First-principles data

## GaSc2Mg [P4/mmm, no. 123]
DFT (PBEsol) results
resistivity at 300 K: 32.6 μΩ cm

## ZnCdSeTe [R3m, no. 160]
PBEsol on HSE06 bands+SOC results
hole mobility at 300 K (in the basal plane): 181.3 cm²/(V s)
hole mobility at 300 K (along c): 44.95 cm²/(V s)
hole mobility at 300 K (in the strained plane, on average): 113.1 cm²/(V s)
hole mobility at 300 K (normal to the strained plane): 181.3 cm²/(V s)

## Al2Ni3AgHf2 [P-4m2, no. 115]
hybrid DFT (HSE06) results
calculated band gap: 0.00 eV

## Ga2Zn2Y [Fmmm, no. 69]
MACE-MPA-0 (machine-learned potential) results
volume: 18.5 Å³ per atom